| Compound | Case | Theory | Mean basal-plane Born effective charge of Zn (⊥ c) [e] | Average Born effective charge of Zn, ∥ c [e] | Mean basal-plane Born effective charge of Mg (⊥ c) [e] | Average Born effective charge of Mg, ∥ c [e] | Mean basal-plane Born effective charge of S (⊥ c) [e] | Average Born effective charge of S, ∥ c [e] |
|---|---|---|---|---|---|---|---|---|
| ZnS (wurtzite), Mg content 33.3% of cation sites | cell and ions relaxed to zero stress, single Zn$_{32}$Mg$_{16}$S$_{48}$ SQS cell | r²SCAN+rVV10 | 1.92 | 2.00 | 1.92 | 2.02 | -1.92 | -2.00 |